compound, case, functional, remark, bond length C-O [Å], bond length C-C [Å], bond length C-Co (to the surface) [Å], height above the adsorbate-free surface's top heavy atom [Å]
Si-terminated bare CoSi2(111) surface (outermost trilayer Si-Co-Si), "C atom (in C2H3O; bonded to O and C, and to Co of the surface) of reacted acetic acid (split into C2H3O (on Co and Si) and OH (on Si)), adsorbed at a surface density of 0.91 × 10¹⁴ per cm²", r2SCAN+rVV10, other products may be lower, 1.32, 1.49, 1.87, 1.4